Calculated properties

- SrMg2Se3 in Immm, no. 71: r2SCAN+D3(BJ) ΔEf -1.7 eV/atom
- Cd4HgS3Te2 in R3m: DFT-PBEsol ΔEf -0.4 eV/atom
- LaNi2P2 in I4/mmm, no. 139: DFT-PBEsol ΔEf -1.1 eV/atom
- LaPdP in I41md, no. 109: hybrid DFT (HSE06) ΔEf -1.5 eV/atom
- Ta3In in P4/mmm, no. 123: PET-OMAD-S (machine-learned potential) ΔEf 0.0 eV/atom
- Zn5Se3Te2 in R3m, no. 160: optB86b-vdW (remark: doubtful: it includes the strain energy of another functional's geometry) ΔEf -0.5 eV/atom
- In2AsSb in P4/nmm, no. 129: DFT (r2SCAN) ΔEf 0.0 eV/atom